low-density amorphous structure of InGaZnO4 at 5.24 grams per cubic centimetre, Ga atom (bonded to 4 O; 3.61 Å from the defect) at interstitial H (charge -1; as H on metal; nearest metals In at 1.7 Å, Ga at 2.7 Å, Zn at 3.0 Å, Zn at 3.3 Å and Ga at 3.5 Å); DFT (r2SCAN) (remark: not checked against measurements; a learned potential made the glass; usually not the lowest form at this charge; without the cell's charged background, about 0.2 eV higher per unit of positive charge; with the core hole its sign may differ); initial-state Ga 1s binding-energy shift (relative to its element's mean in the defect-free film) 0.07 eV; initial-state Ga 1s binding-energy shift (relative to the same atom without the defect) 0.02 eV
amorphous Ga-Zn-O with Ga:Zn = 5:1, Ga atom (bonded to 5 O; 3.78 Å from the defect) at interstitial H (charge -1; as H on metal; nearest metals Ga at 1.5 Å, Ga at 1.8 Å, Ga at 3.0 Å, Ga at 3.1 Å and Ga at 3.2 Å); DFT (r2SCAN) (remark: not checked against measurements; a learned potential made the glass; usually not the lowest form at this charge; without the cell's charged background, about 0.2 eV higher per unit of positive charge; with the core hole its sign may differ); initial-state Ga 1s binding-energy shift (relative to its element's mean in the defect-free film) -0.29 eV; initial-state Ga 1s binding-energy shift (relative to the same atom without the defect) -0.09 eV
amorphous Ga2O3 (a-Ga2O3), Ga atom (bonded to 4 O; 3.29 Å from the defect) at an O vacancy holding two H (charge 0; as two H on metals; the missing O was bonded to 4 Ga; nearest metals Ga at 1.8 Å, Ga at 2.1 Å, Ga at 2.2 Å, Ga at 2.3 Å and Ga at 3.2 Å); DFT (r2SCAN) (remark: not checked against measurements; a learned potential made the glass; with the core hole its sign may differ); initial-state Ga 1s binding-energy shift (relative to its element's mean in the defect-free film) 0.30 eV; initial-state Ga 1s binding-energy shift (relative to the same atom without the defect) 0.09 eV
amorphous InGaZnO_x (In/Ga/Zn molar ratio 2/2/1), Ga atom (bonded to 5 O; 2.70 Å from the defect) at interstitial H (charge -1; as a hydroxyl; nearest metals Zn at 2.3 Å, Zn at 2.4 Å, Ga at 2.7 Å, Zn at 2.7 Å and Ga at 2.7 Å); DFT (r2SCAN) (remark: not checked against measurements; a learned potential made the glass; the structure isn't a minimum in HSE06; metals trap two of the electrons, and in HSE06 such forms are almost never as stable as charge +1; without the cell's charged background, about 0.2 eV higher per unit of positive charge; with the core hole its sign may differ); initial-state Ga 1s binding-energy shift (relative to its element's mean in the defect-free film) -0.03 eV; initial-state Ga 1s binding-energy shift (relative to the same atom without the defect) 0.07 eV
amorphous In-Ga oxide (In:Ga = 3:1), Ga atom (neighbours O at 1.82, 1.83 and 1.83 Å; H at 1.54 Å; nearest metal Ga at 2.87 Å; 1.54 Å from the defect) at an O vacancy holding two H (charge 0; as two H on metals; the missing O was bonded to 1 In and 2 Ga; nearest metals Ga at 1.9 Å, Ga at 2.0 Å, In at 2.3 Å, In at 3.2 Å and Ga at 3.2 Å); DFT (r2SCAN) (remark: not checked against measurements; a learned potential made the glass; with the core hole its sign may differ); initial-state Ga 1s binding-energy shift (relative to its element's mean in the defect-free film) 0.34 eV; initial-state Ga 1s binding-energy shift (relative to the same atom without the defect) 0.33 eV